1. AgInP2O7 (P21/c): r2SCAN meta-GGA formation enthalpy -2.04 eV atom⁻¹
2. PtBr2F2 (Cmmm): rev-vdW-DF2 formation enthalpy -0.85 eV atom⁻¹
3. hexagonal TaGaTe2 (P-6m2): r2SCAN meta-GGA formation enthalpy -0.14 eV atom⁻¹
4. trigonal Sn2Ta2TiC2 (P-3m1): r2SCAN meta-GGA formation enthalpy -0.47 eV atom⁻¹